r²SCAN+SOC predicts that As substituting for Al (site 2 of 2) in D022 TaAl3 (space group I4/mmm) (1 in 27) has a ΔE_sub of 1.43 eV.

MACE-MPA-0 (machine-learned potential) gives a Si substitutional on C in tetragonal CLaRu2Zn2 (space group P4/mmm, #123) (1 in 4) a ΔE_sub of -0.62 eV.

rVV10 gives Co substituting for Si in Si (space group Ia-3) (1 in 64) (remark: doubtful: it includes the strain energy of another functional's geometry) a ΔE_sub of 0.75 eV.

hybrid DFT (HSE06) predicts that a Nb substitutional on Mg in tetragonal C2Mg (space group P4_2/mnm, #136) (1 in 16) has a ΔE_sub of 1.16 eV.